First-principles data

Task: estimate the ωB97M-V/C-PCM//B3LYP-D4 result for the aqueous reaction in which H2O2 combined with NH3 oxidizes the silicon–silicon bond of Si(SiH3)F2-SiH3 (a molecular model of silicon) (stepwise oxidation by 1 molar preassociated etchant with 3 added explicit waters) (remark: this method missed its lab check).
Answer: Gibbs energy change ΔG for forming the prereaction complex from the separated reactants at 25 °C 20.7 kJ/mol, G(TS1) − G(separated reactants) for Si–O bond formation with H transfer at 25 °C 25.0 kJ/mol, ΔG(INT) vs. separated reactants (adduct, 25 °C) -6.4 kJ/mol, free energy of the second transition state (formation of the Si-O bond with cleavage of the Si-Si and O-O bonds) with respect to the isolated reactants at 25 °C 28.1 kJ/mol and ΔGPC relative to isolated reactants (T = 25 °C) -562.1 kJ/mol

Q: What does ωB97M-V/C-PCM//B3LYP-D4 give for the aqueous cleavage of the Si-C bond of SiF3-CH3 (a cluster model of a low-k organosilicate) by HF (no further explicit waters, etchant at 1 mol/L, direct path with no adduct) (remark: this method missed its lab check)?
A: The Gibbs energy change ΔG for forming the prereaction complex from the separated reactants at 25 °C is 21.7 kJ/mol, the Gibbs energy of the transition state relative to the separated reactants (Si-F forms, Si-C breaks and H transfer, 25 °C) is 177.4 kJ/mol and the ΔGPC relative to isolated reactants (T = 25 °C) is -74.7 kJ/mol.

Q: What does r²SCAN-D4/SMD//B3LYP-D4 give for the wet-etch step in which aqueous HF2⁻ breaks the Ge-Si bond of the SiGe cluster model Ge(OH)3-SiH3 (associative attack at 1 molar etchant, with 3 more water molecules included explicitly) (remark: this method missed its lab check)?
A: The Gibbs energy change ΔG for forming the prereaction complex from the separated reactants at 25 °C is 2.4 kJ/mol, the relative Gibbs energy of TS1 (Ge-F formation, 25 °C, separated reactants taken as zero) is 33.5 kJ/mol, the Gibbs energy change from the separated reactants to the first intermediate (adduct) at 25 °C is 11.4 kJ/mol, the relative free energy of TS2 at 25 °C (Ge-Si cleavage, separated reactants taken as zero) is 137.4 kJ/mol, the free energy of intermediate 2, with the bond cleaved and a new group on the centre, relative to the isolated reactants at 25 °C is 126.6 kJ/mol and the ΔG(separated reactants → TS3) at 25 °C with 2 H transfers in TS3 is 133.7 kJ/mol.

Task: estimate the r²SCAN-D4/SMD//B3LYP-D4 result for the aqueous cleavage of the Si-O bond of SiF3-OSiH3 (a cluster model of SiO2) by HO2⁻ (keeping its O-O bond) (3 further explicit waters, etchant at 1 mol/L, associative path) (remark: this method missed its lab check).
Answer: Gibbs energy change ΔG for forming the prereaction complex from the separated reactants at 25 °C 18.7 kJ/mol, Gibbs energy change from the separated reactants to the first intermediate (adduct) at 25 °C -57.3 kJ/mol, Gibbs energy at 25 °C of the second transition state, where the silicon–oxygen bond forms, referenced to infinitely separated reactants -37.5 kJ/mol, ΔG(IM2) relative to isolated reactants (adduct, T = 25 °C) -46.1 kJ/mol, ΔG(separated reactants → TS3) at 25 °C with 3 H transfers in TS3 -31.7 kJ/mol and ΔG(separated reactants → adduct IM3) at 25 °C -48.2 kJ/mol

Q: What does ωB97M-V/C-PCM//B3LYP-D4 give for the wet-etch step in which aqueous HF2⁻ breaks the Ge-Si bond of the SiGe cluster model Ge(SiH3)(OH)2-SiH3 (associative attack at 1 molar etchant, with 2 more water molecules included explicitly) (remark: this method missed its lab check)?
A: The Gibbs energy change ΔG for forming the prereaction complex from the separated reactants at 25 °C is 13.1 kJ/mol, the ΔG‡(TS1) relative to separated reactants (Ge–F formation + 3 H transfers, 25 °C) is 59.7 kJ/mol, the ΔG(INT) vs. separated reactants (adduct, 25 °C) is 32.1 kJ/mol, the G_rel of the second TS (Ge–Si bond rupture with 2 H transfers, 25 °C, isolated reactants = 0) is 129.2 kJ/mol and the ΔGPC relative to isolated reactants (T = 25 °C) is -34.6 kJ/mol.

Q: What does ωB97M-V/SMD//B3LYP-D4 give for the aqueous Al-N bond-breaking reaction between HF and the [Al(OH)3-NH2]⁻ cluster model of AlN in caustic solution (3 added explicit waters, c(etchant) = 1 mol/L, via initial addition of the new group to the metal) (remark: this method missed its lab check; includes the metal's uptake of water; the metal may hold too few waters)?
A: The Gibbs energy change ΔG for forming the prereaction complex from the separated reactants at 25 °C is -63.1 kJ/mol, the relative Gibbs energy of TS1 (Al-F formation, 25 °C, separated reactants taken as zero) is -59.6 kJ/mol, the Gibbs free energy change from the separated reactants to the bond-intact intermediate bearing a new non-water ligand on the metal center at 25 °C is -106.0 kJ/mol, the relative free energy of TS2 at 25 °C (Al-N cleavage, separated reactants taken as zero) is -94.5 kJ/mol and the ΔGPC relative to isolated reactants (T = 25 °C) is -103.3 kJ/mol.

Q: What does r²SCAN-D4/SMD//B3LYP-D4 give for Zr-O bond breaking by HF(aq) plus H3O⁺(aq) in ZrO2 modeled as a Zr(OH)3-OZr(OH)3 cluster (3 more waters included explicitly, 1 mol dm⁻³ etchant with its components already associated, metal first takes up the new ligand) (remark: this method missed its lab check; includes the metal's uptake of water; the metal may hold too few waters; forms with a further bridge, which can be much lower, were left out)?
A: The Gibbs energy change ΔG for forming the prereaction complex from the separated reactants at 25 °C is -120.4 kJ/mol, the relative Gibbs energy of TS1 (Zr-F formation, 25 °C, separated reactants taken as zero) is -88.1 kJ/mol, the Gibbs free energy change from the separated reactants to the bond-intact intermediate bearing a new non-water ligand on the metal center at 25 °C is -162.3 kJ/mol, the relative free energy of TS2 at 25 °C (Zr-O cleavage, separated reactants taken as zero) is -117.6 kJ/mol and the ΔGPC relative to isolated reactants (T = 25 °C) is -124.2 kJ/mol.

Task: estimate the ωB97M-V/C-PCM//B3LYP-D4 result for the aqueous-phase water attack that breaks the Si-O bond of the Si oxynitride model cluster Si(OSiH3)2(NH2)-OSiH3 (associative mechanism, in pure water, 3 extra water molecules treated explicitly) (remark: this method missed its lab check).
Answer: Gibbs energy change ΔG for forming the prereaction complex from the separated reactants at 25 °C 29.8 kJ/mol, ΔG‡(TS1) relative to separated reactants (Si–O formation + 3 H transfers, 25 °C) 91.4 kJ/mol, ΔG(INT) vs. separated reactants (adduct, 25 °C) -1.7 kJ/mol, relative Gibbs energy of TS2 (Si-O cleavage and H transfer, 25 °C, separated reactants = 0) 73.9 kJ/mol and ΔGPC relative to isolated reactants (T = 25 °C) 12.9 kJ/mol

Q: What does ωB97M-V/C-PCM//B3LYP-D4 give for aqueous Si–N bond cleavage in Si(NHSiH3)F2-NHSiH3 (Si3N4 cluster model) by H2O with the assistance of H3PO4 (associative attack at 1 molar etchant, with 3 more water molecules included explicitly) (remark: this method missed its lab check)?
A: The Gibbs energy change ΔG for forming the prereaction complex from the separated reactants at 25 °C is 30.9 kJ/mol, the relative Gibbs energy of TS1 (Si-O formation, 25 °C, separated reactants taken as zero) is 37.2 kJ/mol, the Gibbs energy change from the separated reactants to the first intermediate (adduct) at 25 °C is 39.6 kJ/mol, the ΔG(TS2, 2 H transfers) vs. separated reactants at 25 °C is 41.9 kJ/mol, the ΔG(IM2) relative to isolated reactants (adduct, T = 25 °C) is 7.5 kJ/mol and the free energy of the H-transfer transition state TS3 relative to the isolated reactants at 25 °C is 53.8 kJ/mol.

Q: What does LC-ωPBE-D3(BJ)/SMD//B3LYP-D4 give for Ge-H cleavage by H2O(l) in Ge(OH)3-H (associative mechanism, in pure water, 3 extra water molecules treated explicitly) (remark: this method missed its lab check)?
A: The Gibbs energy change ΔG for forming the prereaction complex from the separated reactants at 25 °C is 16.5 kJ/mol, the ΔG(INT) vs. separated reactants (adduct, 25 °C) is 82.9 kJ/mol, the Gibbs free energy of TS2 (Ge–H bond cleavage with H transfer) relative to the separated reactants at 25 °C is 148.1 kJ/mol and the ΔGPC relative to isolated reactants (T = 25 °C) is 5.6 kJ/mol.

Task: estimate the PBE0-D3(BJ)/SMD//B3LYP-D4 result for the reaction of the SiO2 model cluster Si(OH)3-OSi(OH)3 with HF2⁻ and NH4⁺ in water that breaks the Si–O bond (explicit solvation by 3 extra waters, 1 molar etchant in preassociated form, associative channel) (remark: this method missed its lab check).
Answer: Gibbs energy change ΔG for forming the prereaction complex from the separated reactants at 25 °C -9.4 kJ/mol, relative Gibbs energy of TS1 (Si-F formation, 25 °C, separated reactants taken as zero) 36.0 kJ/mol, Gibbs energy change from the separated reactants to the first intermediate (adduct) at 25 °C 22.0 kJ/mol, ΔG(IM2) relative to isolated reactants (adduct, T = 25 °C) 32.4 kJ/mol, ΔG‡ for Si-O bond cleavage via TS3 measured from the separated reactants at 25 °C 38.2 kJ/mol and ΔGPC relative to isolated reactants (T = 25 °C) -4.5 kJ/mol

Task: estimate the PBE0-D3(BJ)/SMD//B3LYP-D4 result for the aqueous cleavage of the Si-C bond of Si(OH)3-CH2Cl (a cluster model of a low-k film, as made or after a plasma) by F⁻ (associative attack at 1 molar etchant, with 3 more water molecules included explicitly) (remark: this method missed its lab check).
Answer: Gibbs energy change ΔG for forming the prereaction complex from the separated reactants at 25 °C 4.8 kJ/mol, relative Gibbs energy of TS1 (Si-F formation, 25 °C, separated reactants taken as zero) 46.9 kJ/mol, ΔG(INT) vs. separated reactants (adduct, 25 °C) 36.4 kJ/mol, Gibbs energy at 25 °C of the second transition state, where the Si–C bond is cleaved and hydrogen is transferred, referenced to infinitely separated reactants 126.0 kJ/mol and ΔGPC relative to isolated reactants (T = 25 °C) -68.1 kJ/mol

Q: What does LC-ωPBE-D3(BJ)/SMD//B3LYP-D4 give for the aqueous cleavage of the Ge-Si bond of GeH2(SiH3)-SiH3 (a cluster model of SiGe) by water (helped by NH3) (3 further explicit waters, etchant at 1 mol/L, direct path with no adduct) (remark: this method missed its lab check)?
A: The Gibbs energy change ΔG for forming the prereaction complex from the separated reactants at 25 °C is 26.4 kJ/mol, the Gibbs energy with respect to the infinitely separated reactants of the intermediate with the bond cleaved and a new group attached to the centre at 25 °C is 152.0 kJ/mol, the Gibbs energy ΔG of transition state 2 (transfer of hydrogen) relative to the infinitely separated reactants at 25 °C is 156.9 kJ/mol and the ΔGPC relative to isolated reactants (T = 25 °C) is 38.7 kJ/mol.

Q: What does LC-ωPBE-D3(BJ)/SMD//B3LYP-D4 give for F⁻-induced Si–C bond scission in SiF3–CH3 (low-k SiCOH cluster model) in aqueous solution (1 further explicit water, etchant at 1 mol/L, associative path) (remark: this method missed its lab check; with so few waters the separated reactants lie too high, so the etchant seems too reactive)?
A: The Gibbs energy change ΔG for forming the prereaction complex from the separated reactants at 25 °C is 31.8 kJ/mol, the Gibbs energy change from the separated reactants to the first intermediate (adduct) at 25 °C is -40.3 kJ/mol, the ΔG(IM2) relative to isolated reactants (adduct, T = 25 °C) is -2.5 kJ/mol, the Gibbs energy of the third transition state relative to the separated reactants (Si-C breaks and H transfer, 25 °C) is 89.2 kJ/mol and the ΔGPC relative to isolated reactants (T = 25 °C) is -135.1 kJ/mol.

Q: What does PBE0-D3(BJ)/SMD//B3LYP-D4 give for the aqueous-phase Si-H cleavage reaction between H3PO4 and the SiH(SiH3)2-H cluster representing silicon (with 3 extra water molecules treated explicitly, 1 mol L⁻¹ etchant, direct pathway involving no adduct) (remark: this method missed its lab check)?
A: The Gibbs energy change ΔG for forming the prereaction complex from the separated reactants at 25 °C is 29.3 kJ/mol, the relative Gibbs free energy of the TS for Si–O formation, Si–H cleavage and 2 H transfers at 25 °C (separated reactants = 0) is 103.8 kJ/mol and the ΔGPC relative to isolated reactants (T = 25 °C) is -18.4 kJ/mol.

Q: What does PBE0-D3(BJ)/SMD//B3LYP-D4 give for OH⁻ attack on cluster-modeled low-k organosilicate (Si(OSiH3)(OH)2-CH3) in water with Si-C bond rupture (associative attack at 1 molar etchant, with 3 more water molecules included explicitly) (remark: this method missed its lab check)?
A: The Gibbs energy change ΔG for forming the prereaction complex from the separated reactants at 25 °C is -8.6 kJ/mol, the G(TS1) − G(separated reactants) for Si–O bond formation with H transfer at 25 °C is 57.4 kJ/mol, the ΔG(INT) vs. separated reactants (adduct, 25 °C) is 33.7 kJ/mol, the Gibbs energy at 25 °C of the second transition state, where the Si–C bond is cleaved and hydrogen is transferred, referenced to infinitely separated reactants is 126.6 kJ/mol and the ΔGPC relative to isolated reactants (T = 25 °C) is -94.8 kJ/mol.

Q: What does PBE0-D3(BJ)/SMD//B3LYP-D4 give for Si-Ge bond breaking by HF(aq) in SiGe modeled as a SiH3-GeH3 cluster (associative attack at 1 molar etchant, with 3 more water molecules included explicitly) (remark: this method missed its lab check)?
A: The Gibbs energy change ΔG for forming the prereaction complex from the separated reactants at 25 °C is 28.0 kJ/mol, the ΔG‡(TS1) relative to separated reactants (Si–F formation + 2 H transfers, 25 °C) is 77.9 kJ/mol, the ΔG(INT) vs. separated reactants (adduct, 25 °C) is 76.0 kJ/mol, the G_rel of the second TS (Si–Ge bond rupture with 2 H transfers, 25 °C, isolated reactants = 0) is 89.1 kJ/mol and the ΔGPC relative to isolated reactants (T = 25 °C) is -27.7 kJ/mol.

Q: What does r²SCAN-D4/SMD//B3LYP-D4 give for the aqueous cleavage of the Si-H bond of Si(SiH3)3-H (a cluster model of silicon) by HF with acetic acid (3 further explicit waters, etchant at 1 mol/L, its parts already together, direct path with no adduct) (remark: this method missed its lab check)?
A: The Gibbs energy change ΔG for forming the prereaction complex from the separated reactants at 25 °C is 26.2 kJ/mol, the relative Gibbs free energy of the TS for Si–F formation, Si–H cleavage and 5 H transfers at 25 °C (separated reactants = 0) is 81.1 kJ/mol and the ΔGPC relative to isolated reactants (T = 25 °C) is -13.5 kJ/mol.

Task: estimate the ωB97M-V/SMD//B3LYP-D4 result for neutral aqueous hydrolysis of Si(NH2)3–CH2SiH3 (a cluster mimicking SiCN) at the Si–C bond (associative mechanism, in pure water, 3 extra water molecules treated explicitly) (remark: this method missed its lab check).
Answer: Gibbs energy change ΔG for forming the prereaction complex from the separated reactants at 25 °C 9.4 kJ/mol, relative Gibbs energy of TS1 (Si-O formation, 25 °C, separated reactants taken as zero) 74.6 kJ/mol, Gibbs energy change from the separated reactants to the first intermediate (adduct) at 25 °C -7.2 kJ/mol, relative free energy ΔG of transition state 2 (Si–O bond making accompanied by 2 H transfers) at 25 °C with the separated reactants taken as zero 82.1 kJ/mol, ΔG(IM2) relative to isolated reactants (adduct, T = 25 °C) 11.4 kJ/mol and Gibbs energy of the third transition state relative to the separated reactants (Si-C breaks and H transfer, 25 °C) 104.9 kJ/mol

Task: estimate the ωB97M-V/C-PCM//B3LYP-D4 result for the aqueous cleavage of the Si-O bond of SiH2(SiH3)-OH (a cluster model of silicon) by HF2⁻ (associative attack at 1 molar etchant, with 3 more water molecules included explicitly) (remark: this method missed its lab check).
Answer: Gibbs energy change ΔG for forming the prereaction complex from the separated reactants at 25 °C 23.0 kJ/mol, relative Gibbs energy of TS1 (Si-F formation, 25 °C, separated reactants taken as zero) 57.9 kJ/mol, ΔG(INT) vs. separated reactants (adduct, 25 °C) 25.3 kJ/mol, G_rel of the second TS (Si–O bond rupture with 2 H transfers, 25 °C, isolated reactants = 0) 45.9 kJ/mol and ΔGPC relative to isolated reactants (T = 25 °C) -3.0 kJ/mol

Q: What does LC-ωPBE-D3(BJ)/SMD//B3LYP-D4 give for the aqueous cleavage of the Si-O bond of Si(CH3)3-OSi(OH)3 (a cluster model of a silylated oxide or low-k film) by water (helped by F⁻) (with 3 extra water molecules treated explicitly, 1 mol L⁻¹ etchant, direct pathway involving no adduct) (remark: this method missed its lab check)?
A: The Gibbs energy change ΔG for forming the prereaction complex from the separated reactants at 25 °C is 13.8 kJ/mol, the Gibbs energy of the transition state relative to the separated reactants (Si-O forms, Si-O breaks and H transfer, 25 °C) is 118.0 kJ/mol and the ΔGPC relative to isolated reactants (T = 25 °C) is 29.8 kJ/mol.

Q: What does ωB97M-V/SMD//B3LYP-D4 give for the aqueous cleavage of the Ga-O bond of Ga(OH)2(H2O)-OIn(OH)2(H2O) (a cluster model of an oxide of In, Ga, Zn or Sn, such as IGZO or ITO) by HF with H3O⁺ (3 more waters included explicitly, 1 mol dm⁻³ etchant with its components already associated, metal first takes up the new ligand) (remark: this method missed its lab check; includes the metal's uptake of water; the metal may hold too few waters; forms with a further bridge, which can be much lower, were left out)?
A: The Gibbs energy change ΔG for forming the prereaction complex from the separated reactants at 25 °C is -102.6 kJ/mol, the relative Gibbs energy of TS1 (Ga-F formation, 25 °C, separated reactants taken as zero) is -49.8 kJ/mol, the ΔG for forming the first intermediate, with the bond unbroken and a new non-water ligand on the metal, from the separate reactants at 25 °C is -120.5 kJ/mol, the Gibbs energy ΔG of transition state 2 (transfer of hydrogen) relative to the infinitely separated reactants at 25 °C is -63.2 kJ/mol, the G(INT2) − G(separated reactants) at 25 °C (bond intact, new non-aqua ligand on the metal) is -66.2 kJ/mol and the ΔGPC relative to isolated reactants (T = 25 °C) is -84.6 kJ/mol.

Q: What does r²SCAN-D4/SMD//B3LYP-D4 give for the aqueous cleavage of the Si-O bond of Si(OH)2F-OSi(OH)3 (a cluster model of SiO2) by water (helped by ethylenediamine) (3 further explicit waters, etchant at 1 mol/L, associative path) (remark: this method missed its lab check)?
A: The Gibbs energy change ΔG for forming the prereaction complex from the separated reactants at 25 °C is -35.5 kJ/mol, the G(TS1) − G(separated reactants) for Si–O bond formation with H transfer at 25 °C is 4.3 kJ/mol, the ΔG(INT) vs. separated reactants (adduct, 25 °C) is -20.1 kJ/mol, the relative Gibbs energy of TS2 (Si-O cleavage and H transfer, 25 °C, separated reactants = 0) is 12.8 kJ/mol and the ΔGPC relative to isolated reactants (T = 25 °C) is -17.5 kJ/mol.

Q: What does r²SCAN-D4/SMD//B3LYP-D4 give for the aqueous H2O2 etch step on an oxidized Ti nitride surface (cluster Ti(OH)3-NHTi(OH)3, Ti-N bond broken, O-O bond kept) (3 added explicit waters, c(etchant) = 1 mol/L, via initial addition of the new group to the metal) (remark: this method missed its lab check; includes the metal's uptake of water; the metal may hold too few waters; forms with a further bridge, which can be much lower, were left out)?
A: The Gibbs energy change ΔG for forming the prereaction complex from the separated reactants at 25 °C is -18.3 kJ/mol, the relative Gibbs energy of TS1 (Ti-O formation, 25 °C, separated reactants taken as zero) is -10.2 kJ/mol, the ΔG for forming the first intermediate, with the bond unbroken and a new non-water ligand on the metal, from the separate reactants at 25 °C is -23.6 kJ/mol, the Gibbs energy ΔG of transition state 2 (transfer of hydrogen) relative to the infinitely separated reactants at 25 °C is -1.7 kJ/mol, the G(INT2) − G(separated reactants) at 25 °C (bond intact, new non-aqua ligand on the metal) is -29.8 kJ/mol and the G(INT3) − G(separated reactants) at 25 °C with the bond intact and a new non-water group bound to the metal is -82.2 kJ/mol.